First-principles data

- Zn2SnO4 in P4122, Be on Sn's site: r2SCAN (remark: this charge state isn't settled) shortest Be–O bond length, q = +2 1.60 Å, magnitude of the Be displacement from its lattice site for defect charge +2 0.83 Å, shortest Be–O bond length, q = +1 1.61 Å, magnitude of the Be displacement from its lattice site for defect charge +1 0.73 Å, shortest Be–O bond length, q = -1 1.57 Å, magnitude of the Be displacement from its lattice site for defect charge -1 0.82 Å